Relaxed structures from a DFT study of Al on Sc's site next to N on O's site in Sc2O3 (Ia-3)

They can include metastable forms and reference structures, such as a clean host or a free molecule. Learned potentials proposed many of the starting structures, and made any amorphous part.

A periodic cell (AlNO95Sc63, charge -1), relaxed in DD-r2SCAN (23.5% exact exchange):
160
Lattice="0 9.7988 9.7988 -9.7988 -9.7988 0 0 -9.7988 9.7988" pbc="T T T"
O -1.523 -1.143 1.064
O -3.832 -3.387 1.162
O -6.056 -5.965 1.512
Sc -4.549 -4.9 2.448
Sc -0.399 0.042 2.436
Sc -7.361 -7.342 2.452
Sc -2.45 -2.448 2.452
O -8.667 -8.734 3.374
O -6.058 -3.833 3.383
O -3.742 -1.083 3.381
O -5.974 -8.287 3.74
O -3.837 -6.416 3.739
O -1.066 -1.499 3.732
O -1.64 1.169 3.733
O -8.258 -6.065 3.832
O -3.383 -3.741 3.832
Sc -4.905 -2.451 4.548
Sc -0.075 2.476 4.478
Sc -7.374 -9.434 4.898
Sc -2.452 -5.253 4.901
Sc -7.357 -4.554 4.889
Sc -2.461 -0.334 4.876
Sc -0.004 -2.44 5.246
Sc -4.906 -7.353 5.255
O -8.287 -10.964 5.96
O -3.385 -8.637 5.977
O -6.407 -6.063 5.972
O -1.515 -3.736 5.958
O -3.386 1.153 5.977
O -8.731 -8.292 6.067
O -1.07 -6.417 6.061
O -5.965 -3.388 6.063
O -3.839 -1.515 6.06
O -1.062 3.371 6.08
O -8.638 -13.629 6.408
O -6.06 -8.734 6.415
O -3.735 -5.969 6.415
O -8.634 -3.838 6.416
O -1.166 -1.057 6.405
Sc -7.349 -12.248 7.349
Sc -9.448 -9.788 7.343
Sc -7.355 -7.351 7.345
Sc -0.35 -4.896 7.348
Sc -7.35 -2.452 7.347
Sc -2.45 -2.45 7.348
Sc -2.455 2.458 7.342
Sc -0.358 4.894 7.337
Sc -4.546 -9.799 7.36
Sc -2.448 -7.351 7.356
Sc -5.249 -4.903 7.354
Sc -4.55 -0.002 7.35
O -8.641 -15.762 8.281
O -6.061 -10.864 8.284
O -1.169 -8.735 8.311
O -8.634 -5.963 8.29
O -3.732 -3.842 8.292
O -6.062 -1.071 8.29
O -1.163 1.067 8.293
O -8.725 -11.302 8.63
O -5.953 -6.409 8.649
O -1.06 -3.384 8.624
O -8.735 -1.515 8.636
O -3.837 1.509 8.642
O -1.067 6.416 8.639
O -6.404 -13.536 8.722
O -3.389 -10.953 8.745
O -8.283 -8.63 8.744
O -3.837 -8.281 8.663
O -1.515 -6.058 8.723
O -6.412 -3.737 8.735
O -3.385 -1.167 8.736
O -1.515 3.739 8.739
Sc -4.898 -12.247 9.447
Sc 0 2.452 9.447
Sc -0.02 -7.339 9.474
Sc -4.895 -2.46 9.453
Sc -7.354 -15.042 9.802
Sc -7.339 -10.144 9.802
Sc -2.469 -9.403 9.843
Sc -7.34 -5.254 9.799
Sc -2.434 -4.566 9.826
Sc -7.352 -0.35 9.802
Sc -2.451 0.354 9.799
Sc -2.448 5.253 9.796
Sc -9.792 -12.246 10.145
Sc -4.861 -7.328 10.196
Sc -4.904 2.449 10.15
Sc -0.002 7.36 10.152
O -8.272 -13.517 10.839
O -8.709 -16.222 10.943
O -6.384 -8.632 10.867
O -3.305 -6.104 10.934
O -8.288 -3.735 10.862
O -1.518 -1.148 10.869
O -6.409 1.159 10.865
O -3.384 3.737 10.866
O -5.951 -11.299 10.963
O -1.152 -8.201 10.993
O -8.726 -6.413 10.962
O -3.836 -3.411 10.963
O -5.965 -1.517 10.964
O -1.066 1.522 10.965
O -8.633 -10.853 11.312
O -6.046 -5.962 11.319
O -1.157 -3.786 11.277
O -8.647 -1.057 11.308
O -3.738 1.067 11.319
O -1.162 5.972 11.314
O -3.688 -8.636 11.419
Sc -7.355 -12.256 12.242
Sc -9.446 -4.898 12.246
Sc -2.447 -2.462 12.247
Sc -7.352 -2.447 12.249
Sc -0.356 -0.002 12.248
Sc -2.453 2.45 12.249
Sc -9.505 -14.745 12.267
Sc -5.226 -9.774 12.26
Sc -7.345 -7.352 12.25
Al -2.421 -7.307 12.267
Sc -4.511 -4.938 12.271
Sc -5.256 -0.001 12.254
N -1.21 -6.03 13.096
O -8.643 -8.73 13.184
O -6.063 -3.843 13.183
O -3.741 -1.068 13.185
O -1.164 3.835 13.184
O -8.729 -13.177 13.54
O -5.987 -8.291 13.542
O -3.81 -6.513 13.485
O -8.739 -3.387 13.532
O -1.071 -1.513 13.537
O -6.41 -10.959 13.635
O -8.289 -6.063 13.629
O -3.402 -3.744 13.633
O -6.421 -1.162 13.631
O -1.519 1.163 13.636
Sc -4.903 -2.459 14.343
Sc -0.001 2.448 14.347
Sc -2.404 -5.294 14.621
Sc -7.351 -9.453 14.701
Sc -7.348 -4.549 14.696
Sc -2.454 -0.355 14.7
Sc -4.879 -7.355 15.032
Sc -0.003 -2.462 15.046
O -8.29 -10.962 15.771
O -6.417 -6.066 15.755
O -1.507 -3.738 15.762
O -8.74 -8.287 15.864
O -5.967 -3.388 15.857
O -3.838 -1.513 15.864
O -6.065 -8.739 16.213
O -3.75 -5.987 16.202
O -1.167 -1.061 16.213
Sc -5.243 -4.909 17.135
Sc -2.448 -2.454 17.145
Sc -9.456 -9.798 17.157
Sc -7.351 -7.349 17.15
O -3.733 -3.837 18.082
O -5.966 -6.415 18.432
O -8.295 -8.635 18.541

A periodic cell (AlNO95Sc63, charge +2, net moment 1 μB), relaxed in r2SCAN:
160
Lattice="0 9.8338 9.8338 -9.8338 -9.8338 0 0 -9.8338 9.8338" pbc="T T T"
O -3.888 -3.465 1.181
O -6.095 -5.994 1.515
Sc -7.354 -7.358 2.465
Sc -4.588 -4.956 2.47
Sc -2.549 -2.515 2.469
Sc -0.286 0.111 2.541
O -8.649 -8.763 3.418
O -6.087 -3.854 3.402
O -3.751 -1.068 3.373
O -1.084 -1.48 3.604
O -5.981 -8.315 3.762
O -3.847 -6.438 3.758
O -3.396 -3.743 3.836
O -8.313 -6.083 3.854
O -1.5 1.209 3.873
Sc -9.822 -7.337 4.601
Sc -4.939 -2.448 4.566
Sc -7.353 -9.478 4.94
Sc -2.448 -5.267 4.913
Sc -7.37 -4.569 4.92
Sc -2.472 -0.339 4.899
Sc -0.006 -2.449 5.234
Sc -4.905 -7.361 5.271
O -8.308 -11 5.976
O -3.39 -8.651 6.011
O -6.425 -6.093 5.988
O -1.514 -3.734 5.961
O -3.404 1.167 5.971
O -8.742 -8.31 6.093
O -1.062 -6.425 6.083
O -5.976 -3.397 6.084
O -3.849 -1.511 6.068
O -1.07 3.394 6.093
O -8.67 -13.659 6.419
O -3.734 -5.98 6.443
O -8.657 -3.854 6.434
O -1.162 -1.057 6.373
O -6.054 -8.781 6.465
Sc -7.368 -12.289 7.359
Sc -9.476 -9.836 7.372
Sc -4.562 -9.784 7.379
Sc -7.368 -7.375 7.389
Sc -2.427 -7.344 7.355
Sc -5.259 -4.908 7.376
Sc -0.349 -4.888 7.372
Sc -7.365 -2.454 7.358
Sc -2.463 -2.445 7.363
Sc -4.57 0 7.369
Sc -2.462 2.444 7.379
Sc -0.323 4.879 7.367
O -8.672 -15.813 8.311
O -5.976 -10.933 8.348
O -8.645 -5.997 8.316
O -3.747 -3.834 8.313
O -6.095 -1.058 8.32
O -1.164 1.048 8.312
O -1.213 -8.757 8.405
O -8.767 -1.531 8.638
O -1.054 6.382 8.635
O -8.73 -11.352 8.658
O -5.946 -6.456 8.665
O -1.064 -3.378 8.655
O -3.851 1.514 8.659
O -6.461 -13.604 8.764
O -8.3 -8.676 8.767
O -3.746 -8.39 8.753
O -1.518 -6.072 8.77
O -6.435 -3.754 8.762
O -3.402 -1.168 8.756
O -1.509 3.727 8.772
O -3.163 -11.204 9.067
Sc -9.806 -17.183 9.468
Sc -4.988 -12.4 9.532
Sc -9.831 -7.395 9.489
Sc -4.926 -2.451 9.482
Sc -7.391 -15.117 9.835
Sc -7.358 -10.192 9.839
Sc -7.358 -5.283 9.828
Sc -2.457 -4.541 9.835
Sc -7.398 -0.348 9.818
Sc -2.46 0.342 9.832
Sc -2.469 5.24 9.823
Al -2.423 -9.027 9.873
N -2.29 -10.907 10.114
Sc -9.767 -2.557 10.106
Sc -9.828 -12.286 10.185
Sc -4.925 -7.351 10.215
Sc -4.922 2.44 10.175
O -8.316 -13.588 10.903
O -6.416 -8.664 10.898
O -3.388 -6.065 10.912
O -8.315 -3.752 10.873
O -1.52 -1.17 10.909
O -6.459 1.162 10.911
O -3.403 3.725 10.899
O -8.784 -16.29 11.015
O -5.983 -11.367 11.015
O -1.118 -8.365 10.983
O -8.766 -6.43 10.999
O -3.858 -3.373 11.011
O -6.046 -1.515 11.004
O -1.07 1.514 11.007
O -8.66 -10.895 11.347
O -3.69 -8.735 11.313
O -8.838 -1.079 11.289
O -1.178 6.068 11.327
O -6.082 -5.979 11.357
O -1.17 -3.837 11.356
O -3.759 1.048 11.351
Sc -9.486 -14.737 12.296
Sc -7.382 -12.29 12.301
Sc -5.25 -9.824 12.274
Sc -7.38 -7.377 12.295
Sc -2.478 -7.329 12.341
Sc -9.497 -4.923 12.287
Sc -4.573 -4.886 12.293
Sc -7.398 -2.45 12.301
Sc -2.458 -2.447 12.305
Sc -5.28 -0.002 12.295
Sc -0.352 -0.001 12.295
Sc -2.465 2.441 12.288
O -8.665 -8.76 13.23
O -1.171 -5.966 13.246
O -6.104 -3.82 13.224
O -1.178 3.86 13.214
O -3.761 -1.059 13.281
O -8.765 -13.23 13.584
O -5.975 -8.317 13.569
O -3.861 -6.424 13.583
O -8.786 -3.397 13.562
O -1.071 -1.512 13.597
O -6.432 -10.995 13.679
O -8.324 -6.076 13.671
O -3.416 -3.737 13.705
O -6.459 -1.165 13.68
O -1.524 1.169 13.696
Sc -9.832 -7.377 14.391
Sc -4.928 -2.45 14.42
Sc -7.381 -9.483 14.746
Sc -7.384 -4.563 14.744
Sc -2.475 -5.27 14.756
Sc -2.453 -0.347 14.768
Sc -9.814 -12.287 15.099
Sc -4.929 -7.382 15.102
O -8.324 -10.996 15.816
O -6.45 -6.089 15.808
O -1.508 -3.763 15.806
O -8.794 -8.321 15.924
O -5.984 -3.406 15.919
O -3.854 -1.508 16.024
O -6.096 -8.767 16.262
O -3.754 -5.993 16.269
O -1.181 -1.086 16.296
Sc -9.515 -9.833 17.221
Sc -7.383 -7.383 17.195
Sc -5.28 -4.943 17.2
Sc -2.419 -2.555 17.156
O -3.761 -3.875 18.147
O -5.998 -6.45 18.496
O -8.331 -8.664 18.593

A periodic cell (AlNO95Sc63, net moment 1 μB), relaxed in r2SCAN:
160
Lattice="0 9.8338 9.8338 -9.8338 -9.8338 0 0 -9.8338 9.8338" pbc="T T T"
O -1.526 -1.144 1.064
O -3.843 -3.394 1.168
O -6.076 -5.988 1.524
Sc -0.395 0.05 2.435
Sc -7.369 -7.382 2.453
Sc -4.556 -4.916 2.458
Sc -2.455 -2.449 2.459
O -8.687 -8.767 3.398
O -6.079 -3.85 3.396
O -3.747 -1.069 3.397
O -3.85 -6.438 3.75
O -1.065 -1.467 3.745
O -5.989 -8.32 3.75
O -3.388 -3.745 3.847
O -1.618 1.257 3.758
O -8.339 -6.09 3.856
Sc -4.912 -2.457 4.564
Sc -0.001 2.447 4.554
Sc -7.38 -9.483 4.915
Sc -2.458 -5.27 4.918
Sc -7.374 -4.558 4.918
Sc -2.469 -0.319 4.897
Sc -4.918 -7.377 5.272
Sc -0.007 -2.444 5.265
O -8.317 -10.999 5.987
O -3.401 -8.668 5.995
O -6.437 -6.087 5.981
O -1.52 -3.742 5.984
O -3.4 1.167 5.992
O -8.781 -8.309 6.071
O -1.072 -6.437 6.085
O -5.983 -3.397 6.085
O -3.845 -1.513 6.081
O -1.073 3.393 6.053
O -8.671 -13.676 6.433
O -6.092 -8.768 6.437
O -3.749 -5.988 6.437
O -8.665 -3.852 6.435
O -1.174 -1.053 6.429
Sc -7.378 -12.295 7.376
Sc -9.484 -9.836 7.378
Sc -4.565 -9.837 7.384
Sc -7.37 -7.371 7.379
Sc -2.459 -7.377 7.379
Sc -5.267 -4.917 7.378
Sc -0.354 -4.914 7.377
Sc -7.375 -2.456 7.376
Sc -2.458 -2.458 7.378
Sc -4.567 -0.004 7.376
Sc -2.465 2.456 7.373
Sc -0.359 4.92 7.363
O -8.67 -15.816 8.313
O -6.089 -10.902 8.315
O -1.176 -8.77 8.337
O -8.666 -5.983 8.31
O -3.743 -3.861 8.324
O -6.084 -1.073 8.319
O -1.169 1.069 8.314
O -8.768 -11.349 8.668
O -3.857 -8.313 8.691
O -5.978 -6.434 8.67
O -1.067 -3.402 8.677
O -8.767 -1.52 8.665
O -3.846 1.516 8.668
O -1.065 6.437 8.665
O -6.43 -13.584 8.759
O -3.403 -10.995 8.776
O -8.312 -8.662 8.764
O -1.524 -6.085 8.759
O -6.435 -3.749 8.766
O -3.399 -1.174 8.77
O -1.52 3.75 8.753
Sc -4.914 -12.291 9.481
Sc -0.021 -7.367 9.505
Sc -4.913 -2.47 9.488
Sc -0.001 2.46 9.476
Sc -7.366 -15.109 9.825
Sc -7.366 -10.181 9.836
Sc -7.374 -5.268 9.831
Sc -7.378 -0.353 9.835
Sc -2.458 0.349 9.835
Sc -2.455 5.274 9.831
Sc -2.476 -9.443 9.861
Sc -2.449 -4.59 9.86
Sc -9.827 -12.293 10.188
Sc -4.896 -7.358 10.221
Sc -4.912 2.457 10.188
Sc -0.002 7.389 10.189
O -8.297 -13.573 10.883
O -6.409 -8.661 10.899
O -8.317 -3.743 10.898
O -1.522 -1.178 10.905
O -6.432 1.165 10.904
O -3.39 3.748 10.899
O -8.728 -16.283 10.987
O -5.967 -11.337 11.005
O -1.165 -8.231 11.027
O -8.765 -6.434 10.998
O -3.322 -6.136 10.977
O -3.847 -3.429 11.008
O -5.984 -1.524 11.006
O -1.066 1.516 11.001
O -8.66 -10.896 11.353
O -6.076 -5.98 11.351
O -1.16 -3.859 11.373
O -8.677 -1.05 11.351
O -3.747 1.064 11.356
O -1.168 5.997 11.355
O -3.703 -8.669 11.465
Sc -9.44 -14.759 12.275
Sc -7.362 -12.283 12.291
Sc -5.251 -9.809 12.306
Sc -7.38 -7.377 12.291
Al -2.491 -7.377 12.265
Sc -4.543 -4.955 12.311
Sc -9.482 -4.914 12.289
Sc -7.382 -2.456 12.292
Sc -2.458 -2.472 12.298
Sc -5.268 -0.007 12.293
Sc -0.357 -0.005 12.294
Sc -2.457 2.456 12.293
N -1.273 -6.029 13.039
O -8.673 -8.765 13.228
O -6.089 -3.858 13.232
O -3.75 -1.081 13.232
O -1.17 3.85 13.229
O -3.832 -6.533 13.537
O -8.748 -13.222 13.582
O -6.01 -8.319 13.586
O -8.778 -3.393 13.579
O -1.072 -1.525 13.584
O -6.428 -10.999 13.686
O -8.318 -6.085 13.678
O -3.409 -3.772 13.689
O -6.44 -1.171 13.685
O -1.525 1.165 13.685
Sc -4.925 -2.468 14.396
Sc -0.003 2.457 14.397
Sc -2.479 -5.299 14.736
Sc -7.381 -4.564 14.749
Sc -7.382 -9.485 14.753
Sc -2.463 -0.358 14.754
Sc -4.914 -7.385 15.086
Sc -0.003 -2.465 15.101
O -8.321 -11.004 15.821
O -6.441 -6.088 15.813
O -1.524 -3.755 15.815
O -8.774 -8.316 15.922
O -5.989 -3.399 15.918
O -3.856 -1.521 15.922
O -6.09 -8.774 16.271
O -3.76 -5.997 16.26
O -1.173 -1.067 16.271
Sc -9.488 -9.833 17.217
Sc -7.382 -7.379 17.21
Sc -5.272 -4.921 17.203
Sc -2.46 -2.458 17.21
O -3.746 -3.854 18.146
O -5.982 -6.441 18.497
O -8.326 -8.664 18.611

A periodic cell (AlNO95Sc63, charge -1), relaxed in r2SCAN:
160
Lattice="0 9.8338 9.8338 -9.8338 -9.8338 0 0 -9.8338 9.8338" pbc="T T T"
O -1.529 -1.148 1.065
O -3.848 -3.398 1.168
O -6.08 -5.984 1.518
Sc -0.401 0.041 2.445
Sc -7.388 -7.369 2.461
Sc -4.563 -4.918 2.457
Sc -2.458 -2.457 2.46
O -8.698 -8.767 3.387
O -6.082 -3.849 3.394
O -3.753 -1.084 3.392
O -1.067 -1.504 3.744
O -1.648 1.175 3.746
O -5.994 -8.316 3.752
O -3.853 -6.439 3.751
O -8.289 -6.089 3.849
O -3.394 -3.753 3.848
Sc -0.075 2.484 4.493
Sc -4.923 -2.459 4.562
Sc -7.4 -9.467 4.916
Sc -2.46 -5.273 4.918
Sc -7.383 -4.568 4.906
Sc -2.469 -0.336 4.893
Sc -4.923 -7.379 5.276
Sc -0.004 -2.449 5.266
O -8.316 -11.005 5.979
O -3.396 -8.667 5.996
O -6.431 -6.086 5.99
O -1.521 -3.747 5.977
O -3.397 1.159 5.996
O -8.764 -8.322 6.092
O -1.071 -6.44 6.084
O -5.984 -3.399 6.086
O -3.855 -1.521 6.083
O -1.063 3.383 6.102
O -8.668 -13.68 6.432
O -6.083 -8.768 6.439
O -3.747 -5.989 6.439
O -8.662 -3.854 6.44
O -1.172 -1.058 6.428
Sc -7.376 -12.293 7.375
Sc -9.48 -9.823 7.37
Sc -4.56 -9.835 7.386
Sc -7.381 -7.377 7.371
Sc -2.457 -7.377 7.382
Sc -5.27 -4.921 7.38
Sc -0.353 -4.914 7.375
Sc -7.376 -2.46 7.373
Sc -2.458 -2.458 7.374
Sc -4.565 -0.002 7.376
Sc -2.464 2.468 7.368
Sc -0.36 4.913 7.364
O -8.67 -15.816 8.311
O -6.085 -10.901 8.313
O -1.175 -8.769 8.34
O -8.663 -5.982 8.319
O -3.744 -3.857 8.321
O -6.085 -1.072 8.319
O -1.169 1.068 8.322
O -8.758 -11.344 8.66
O -3.853 -8.31 8.692
O -5.972 -6.432 8.678
O -1.062 -3.396 8.653
O -8.768 -1.521 8.665
O -3.853 1.515 8.671
O -1.069 6.44 8.668
O -6.428 -13.583 8.756
O -3.401 -10.994 8.778
O -8.311 -8.66 8.778
O -1.521 -6.082 8.757
O -6.436 -3.749 8.768
O -3.397 -1.173 8.769
O -1.521 3.752 8.772
Sc -4.916 -12.291 9.48
Sc -0.02 -7.366 9.506
Sc -4.913 -2.469 9.485
Sc 0 2.461 9.479
Sc -7.381 -15.097 9.838
Sc -7.366 -10.182 9.837
Sc -7.366 -5.274 9.833
Sc -7.378 -0.353 9.837
Sc -2.459 0.357 9.834
Sc -2.456 5.274 9.831
Sc -2.479 -9.436 9.877
Sc -2.445 -4.58 9.86
Sc -9.827 -12.29 10.183
Sc -4.879 -7.354 10.233
Sc -4.922 2.458 10.188
Sc -0.001 7.387 10.19
O -8.301 -13.563 10.875
O -6.407 -8.661 10.903
O -8.316 -3.747 10.898
O -1.524 -1.154 10.906
O -6.433 1.165 10.901
O -3.395 3.749 10.902
O -8.744 -16.281 10.986
O -5.97 -11.34 11.004
O -1.156 -8.227 11.034
O -8.759 -6.437 11.003
O -3.314 -6.127 10.974
O -3.852 -3.423 11.003
O -5.984 -1.523 11.005
O -1.068 1.528 11.006
O -1.164 -3.804 11.319
O -8.676 -1.059 11.348
O -8.663 -10.89 11.353
O -6.069 -5.981 11.36
O -3.75 1.069 11.36
O -1.167 5.992 11.355
O -3.7 -8.667 11.462
Sc -9.538 -14.799 12.314
Sc -7.382 -12.301 12.285
Sc -5.247 -9.809 12.303
Sc -7.371 -7.378 12.294
Al -2.433 -7.336 12.31
Sc -4.526 -4.955 12.315
Sc -9.478 -4.916 12.289
Sc -7.379 -2.456 12.293
Sc -2.456 -2.471 12.29
Sc -5.276 -0.001 12.297
Sc -0.359 -0.002 12.292
Sc -2.462 2.458 12.292
N -1.214 -6.051 13.145
O -8.672 -8.764 13.23
O -6.087 -3.859 13.23
O -3.753 -1.07 13.232
O -1.169 3.851 13.23
O -3.822 -6.538 13.531
O -8.763 -13.224 13.587
O -6.005 -8.32 13.588
O -8.772 -3.398 13.579
O -1.073 -1.519 13.583
O -6.433 -11 13.685
O -8.317 -6.086 13.68
O -3.413 -3.756 13.683
O -6.444 -1.168 13.682
O -1.525 1.169 13.687
Sc -4.921 -2.467 14.393
Sc -0.001 2.457 14.396
Sc -2.411 -5.313 14.674
Sc -7.374 -4.564 14.748
Sc -7.377 -9.485 14.753
Sc -2.463 -0.358 14.753
Sc -4.895 -7.38 15.088
Sc -0.002 -2.47 15.102
O -8.318 -11.003 15.825
O -6.441 -6.089 15.81
O -1.512 -3.75 15.816
O -8.774 -8.316 15.922
O -5.986 -3.4 15.916
O -3.853 -1.519 15.922
O -6.088 -8.773 16.272
O -3.762 -6.007 16.261
O -1.173 -1.062 16.272
Sc -9.487 -9.833 17.218
Sc -7.378 -7.375 17.211
Sc -5.264 -4.927 17.197
Sc -2.457 -2.463 17.206
O -3.745 -3.853 18.146
O -5.985 -6.439 18.496
O -8.324 -8.665 18.609
